* B2H6 on NH-terminated θ-TaN(0001), a complete NH layer occupying the next N sites, molecularly adsorbed at 1.12 per nm²: r²SCAN+rVV10 (remark: an idealized termination) minimum non-bonding separation of adsorbate B from surface H 2.50 angstrom, largest B-H bond length change upon adsorption 0.004 angstrom